Task: estimate the DFT-PBEsol result for the (110) surface of Mg3PtAu2 (space group P4/mmm) (6.7 Å film).
Answer: work function 4.16 eV